First-principles data

BaAlGaB<sub>2</sub>O<sub>7</sub> (R3)
functional: SevenNet-0+D3(BJ) (machine-learned potential)
remark: doubtful: the cell and its end members may not have kept one structure
energy of mixing from BaGa2B2O7 and BaAl2B2O7 in the R32 structure: -2.612 meV/atom